Computed values

rev-vdW-DF2//r2SCAN+rVV10 predicts that the reaction Zr(dmae)3* + F* → Zr vacancy + ZrF(dmae)3(g) (dmae = 2-dimethylaminoethoxide) at a top Zr atom (originally bonded to 6 F) on (100)-oriented β-ZrF4 surface (1.54 nm² cell) (remark: not checked against measurements; a state may be metastable) has a desorption energy of the etch product of 3.10 eV.